GeK₂MgS₄ (C2), (100) surface, 10.6 Å film by DFT (PBEsol) => electron affinity 3.37 eV
Ag2CdP2S6 (C2/c), sheet, 1 layer by DFT-LDA => ionization potential 6.27 eV